First-principles data

Hf₄NbC₅ (hafnium niobium carbide) (space group R3̄m, no. 166), nitrogen substituting for carbon (NC) (site 3 of 3), site fraction 1/20; r²SCAN+D3(BJ); density of states within about 0.4 eV of the Fermi level: 0.197 states/eV per atom
IrPtGe₂ (iridium platinum germanide) (space group P2₁/m, no. 11), (001) surface, 6.2-Å-thick slab; HSE; density of states within about 0.2 eV of the Fermi level: 0.312 states/eV per atom
intermetallic BaCa₂Sn (space group Cmcm, no. 63), (110) surface, 9.5-Å-thick slab; r²SCAN; theoretical band gap: 0.00 eV
YCu4Zn2 (space group I4/mmm), (100) surface, 12.7 Å film; r²SCAN; work function: 4.15 eV
GeSeTe (space group I2₁2₁2₁, no. 24); GGA-PBEsol; onset of strong absorption (10 per μm): 1.414 eV; reflectance at 589 nm: 37.30 %; refractive index at 589 nm: 3.119; extinction coefficient at 589 nm: 1.712; refractive index at 193 nm: 1.409; extinction coefficient at 193 nm: 1.938
Na₂PbMnBr₆ (sodium lead manganese bromide) (space group R3, no. 146), iodine substituting for bromine (IBr) (site 1 of 2), site fraction 1/18; TASK; net spin moment of the cell: 14.99 μB; largest spin moment on one atom: 4.638 μB
Ti₂In₂N (titanium indium nitride) (space group R3̄m, no. 166), (112̄0) surface, 10.9-Å-thick slab; r²SCAN; density of states within about 0.2 eV of the Fermi level: 0.567 states/eV per atom
MgNb₂S₄ (magnesium niobium sulfide) (space group Pnnm, no. 58); PET-MAD-S 1.6+D3(BJ) (machine-learned potential); volume: 17.8 Å³/atom
Pd2Ga2Al (space group P-3m1); GGA-PBEsol; bulk modulus: 133 GPa
Bi₂SbAs₅Te₆ (space group Pm, no. 6); SCAN+rVV10 (remark: doubtful: it relaxed to a cell whose proportions differ from the given one's by over 8%); volume: 28.0 Å³/atom
LuScS₂Br₂ (space group Pmm2, no. 25), 2D slab, 2-layer stack; r²SCAN+D3(BJ) (remark: doubtful); ionization energy: 7.06 eV
Ag₃PSe₄ (space group Pmn2₁, no. 31), (100) surface, 7.8-Å-thick slab; r²SCAN; mean distance to the nearest neighbour: 2.356 Å; distance between the film's outermost nuclei: 7.480 Å; shortest distance between two atoms: 2.184 Å
FrCdP (francium cadmium phosphide) (space group P4/nmm, no. 129), (100) surface, 15.7-Å-thick slab; mBEEF (remark: doubtful: it includes the strain energy of another functional's geometry); surface energy: 0.34 J/m2
intermetallic LaV₆Sn₆ (space group P6/mmm, no. 191), (101̄1) surface, 12.7-Å-thick slab; r²SCAN; work function: 4.43 eV
BaRh₂GeP (space group I4mm, no. 107), (100) surface, 6.0-Å-thick slab; HSE12s+SOC; theoretical band gap: 0.00 eV
intermetallic Co₂NiCu₂ (space group I4mm, no. 107), (110) surface, 5.2-Å-thick slab; vdW-DF-cx; net moment: 0.84 μB/atom
Sc6Se2S3 (space group C2/m); GGA-PBEsol; density of states within about 0.4 eV of the Fermi level: 0.512 states/eV per atom; shear modulus (Hill average): 43.40 GPa; Young's modulus (Hill average): 111.8 GPa; Poisson's ratio (Hill average): 0.288; longitudinal speed of sound in a polycrystal: 5.942 km/s; transverse speed of sound in a polycrystal: 3.243 km/s
1T-VSe₂ (space group P3̄m1, no. 164), lead substituting for vanadium (Pb_V), 25% Pb substitution; rVV10+SOC; density of states within about 0.4 eV of the Fermi level: 0.651 states/eV per atom; net spin moment of the cell: 3.477 μB; largest spin moment on one atom: 1.279 μB; largest orbital moment on one atom, in size: 0.012 μB
Ni2Se3 (space group R-3c), (10-11) surface, 10.0 Å film; HSE; work function: 5.52 eV
Ba₂TiMnSe₆ (barium titanium manganese selenide) (space group P3̄m1, no. 164), (101̄0) surface, 6.0-Å-thick slab; HSE (remark: not the ground state); net moment: 0.30 μB/atom
intermetallic Ru₅Rh (space group Cm, no. 8), (010) surface, 4.0-Å-thick slab; r²SCAN; surface energy: 3.24 J/m2
intermetallic Sr₂Zn₆Sn₃ (space group P31m, no. 157); r²SCAN; density of states within about 0.4 eV of the Fermi level: 0.220 states/eV per atom
intermetallic Mg₂In₇ (space group P3̄1m, no. 162), (0001) surface, 14.6-Å-thick slab; BEEF-vdW (remark: doubtful: the k-mesh, or the interpolation on it, may be too coarse); work function: 4.22 eV
UFe₂CSi (space group Cmcm, no. 63), germanium substituting for silicon (GeSi), 25% Ge substitution; GGA-PBEsol; lattice constant a: 3.678 Å; lattice constant b: 10.62 Å; lattice constant c: 6.461 Å; mean distance from the doped site to its 6 nearest neighbours: 2.350 Å; change in volume per atom: 1.028 %
Mg₄ScTi₃Rh₄Pt₄ (space group P4̄2m, no. 111); PET-OMAD-S (machine-learned potential); volume: 15.0 Å³/atom
Rb₂RhF₆ (rubidium rhodium fluoride) (space group P3̄m1, no. 164), barium substituting for rubidium (BaRb), site fraction 1/6; r²SCAN; lattice constant a: 5.868 Å; lattice constant c: 4.715 Å; mean distance from the doped site to its 12 nearest neighbours: 2.870 Å; change in volume per atom: -2.885 %
Sr4Zn (space group I4/mmm), Li substituting for Zn, 1 in 5; AM05; density of states within about 0.4 eV of the Fermi level: 0.931 states/eV per atom
Hf₂CN (space group P4/nmm, no. 129), (110) surface, 11.4-Å-thick slab; r²SCAN; density of states within about 0.2 eV of the Fermi level: 0.182 states/eV per atom
AgNi₂VS₄ (silver nickel vanadium sulfide) (space group P4̄2m, no. 111), cadmium substituting for vanadium (Cd_V), site fraction 1/4; PBEsol+DMFT; largest lasting moment of a d shell in the paramagnet: 0.391 μB; largest instantaneous moment of a d shell: 1.763 μB
Sr₃Al₂Hf₃O₁₂ (strontium aluminum hafnium oxide) (space group R3, no. 146); SCAN; theoretical widest gap near the Fermi level: 4.672 eV; theoretical gap between filled and empty levels: 4.672 eV
La₄PSe₂S (space group I4/mmm, no. 139); LDA (remark: doubtful: it includes the strain energy of another functional's geometry); energy of formation: -2.01 eV/atom
Zr₄C₂SbAs (space group P6̄m2, no. 187), neutral oxygen interstitial (Oᵢ), simulation box of 32 atoms; r²SCAN; density of states within about 0.4 eV of the Fermi level: 0.388 states/eV per atom